Computed values

* C₃₄H₄₄ in P-1, #2: vdW-DF2 electron effective mass m* 4.80 mₑ
* SrBaZrVO₆ in F-43m, #216: r2SCAN density 5.870 g/cc, mean NN distance 2.137 Å, unit-cell parameter a 8.062 Å, average nearest-neighbor distance at the 12-coordinate Ba site 2.851 Å
* SrPtPb₆ in P4/mmm, #123: MACE-MPA-0 (machine-learned potential) lowest zone-center optical phonon frequency (negative if imaginary) 19.26 cm-1
* V₃NbW₂Ag₂ in Pmm2, #25, at 3 GPa: r2SCAN density of states N(E) averaged over approximately E_F ± 0.2 eV 1.003 states/eV per atom
* Ba2MgS2Br2 in I4/mmm, +1.2% biaxial strain in the (001) plane: r2SCAN strain energy 2.124 meV per atom, avg. in-plane stress (+ = tension) 1.005 GPa
* Au₂CuTiTe₄ in I-42m, #121: r2SCAN density 7.240 g/cc, mean NN distance 2.617 Å, unit-cell parameter a 6.154 Å, lattice parameter c 12.30 Å, average nearest-neighbor distance at the 4-coordinate Ti site 2.634 Å
* Mo₃Ga₂ in P4/mbm, #127: PBEsol ΔH_f 0.04 eV atom⁻¹
* Ga2B3N5 in Cm, +1.5% biaxial strain in the (010) plane: GLLB-SC theoretical E_g^dir 4.991 eV